First-principles data

formula, symmetry, system, functional, remark, surface energy [J/m^2]
Ba2Sr8Mg, C2/m, "(110) surface, 12.1 Å film", r²SCAN+SOC, doubtful: it includes the strain energy of another functional's geometry, 0.39
Y2Ge3N4O3, P-421m, "(100) surface, 3.9 Å film", HSEsol, doubtful: it includes the strain energy of another functional's geometry, 2.05
Fr4RbBr5, #71, "(1 0 0) surface, d_slab = 7.7 Å", r2SCAN meta-GGA, -, 0.19
Pd3Zn2Al2, #166, "(0001) surface, d_slab = 6.8 Å", GGA-PBEsol, -, 1.30